Calculated properties

Task: estimate the HSE06+D3 result for a nanosheet of Mg<sub>2</sub>Al<sub>2</sub>S<sub>2</sub>Se<sub>3</sub> (space group No. 164) (2 layers).
Answer: conduction band minimum below the vacuum level 2.87 eV

Q: What does WC give for wolframite-type gallium niobate(010) (16.7 Å film)?
A: The conduction band minimum below the vacuum level is 4.47 eV.

Task: estimate the PBEsol result for a sheet of HgGaTeI (remark: doubtful).
Answer: conduction band minimum below the vacuum level 3.87 eV

Q: What does LDA give for GeSi<sub>5</sub>(001) (space group No. 11) (9.5 Å film, hydrogen-capped)?
A: The conduction band minimum below the vacuum level is 3.88 eV.

Q: What does SOGGA give for a nanosheet of Ga<sub>2</sub>TeS?
A: The conduction band minimum below the vacuum level is 4.20 eV.

Task: estimate the LDA result for CaLaAgSe<sub>3</sub>(001) (space group No. 11) (17.9 Å film).
Answer: conduction band minimum below the vacuum level 4.43 eV

Task: estimate the rev-vdW-DF2 result for a nanosheet of thallium fluoride (space group No. 57) (2 layers).
Answer: conduction band minimum below the vacuum level 2.59 eV

Task: estimate the r2SCAN+rVV10 result for a nanosheet of ZnTeMoO<sub>6</sub> (space group No. 18) (2 layers).
Answer: conduction band minimum below the vacuum level 4.88 eV

Q: What does r2SCAN give for Si<sub>2</sub>GeSn(100) (space group No. 10) (13.3 Å film, hydrogen-capped)?
A: The conduction band minimum below the vacuum level is 3.99 eV.

Task: estimate the r2SCAN result for Ba<sub>2</sub>Bi<sub>2</sub>S<sub>5</sub>(110) (space group No. 12) (9.7 Å film).
Answer: conduction band minimum below the vacuum level 2.31 eV

Task: estimate the PBEsol+D3 result for a nanosheet of arsenic triselenide (space group No. 12) (1 layer).
Answer: conduction band minimum below the vacuum level 4.45 eV

Q: What does r2SCAN give for MgMnF<sub>4</sub>(001) (space group No. 15) (5.5 Å film)?
A: The conduction band minimum below the vacuum level is 2.48 eV.

Task: estimate the LDA result for MgCdZn<sub>2</sub>Te<sub>4</sub>(11-20) (space group No. 160) (4.4 Å film).
Answer: conduction band minimum below the vacuum level 3.11 eV

Task: estimate the r2SCAN result for Ba<sub>2</sub>SrS<sub>3</sub>(010) (space group No. 71) (9.3 Å film).
Answer: conduction band minimum below the vacuum level 1.81 eV

Task: estimate the HSE06 result for RbNaTeBr<sub>6</sub>(11-20) (space group No. 149) (14.7 Å film).
Answer: conduction band minimum below the vacuum level 4.53 eV

Task: estimate the rVV10 result for a nanosheet of SnAt<sub>2</sub> (space group No. 186) (1 layer).
Answer: conduction band minimum below the vacuum level 4.08 eV

Q: What does PBEsol give for the (100) surface of AgCd2AlS4 (space group I-42m) (8.6 Å film)?
A: The conduction band minimum below the vacuum level is 4.82 eV.

Task: estimate the r2SCAN+rVV10 result for lanthanum zinc titanate(010) (space group No. 14) (11.2 Å film).
Answer: conduction band minimum below the vacuum level 2.68 eV

Task: estimate the TPSS result for the (001) surface of Ge2Si (space group P21) (11.7 Å film, hydrogen-capped).
Answer: conduction band minimum below the vacuum level 3.64 eV

Task: estimate the PBEsol result for Cu<sub>2</sub>HfS<sub>3</sub>(010) (space group No. 11) (5.5 Å film).
Answer: conduction band minimum below the vacuum level 4.95 eV

Task: estimate the r2SCAN result for the (110) surface of KCaClBr2 (space group Cmcm) (12.1 Å film).
Answer: conduction band minimum below the vacuum level 1.95 eV

Task: estimate the HISS result for silver sulfide(100) (space group No. 19) (8.8 Å film).
Answer: conduction band minimum below the vacuum level 3.70 eV
Experiment gives Ag2S (P21/c) an electron affinity of 3.66 eV.

Task: estimate the v2-sregTM result for the (010) surface of AcLaS4 (space group Cm) (5.2 Å film).
Answer: conduction band minimum below the vacuum level 2.50 eV

Task: estimate the r2SCAN result for Y<sub>3</sub>CuO<sub>6</sub>(110) (space group No. 2) (11.5 Å film).
Answer: conduction band minimum below the vacuum level 4.82 eV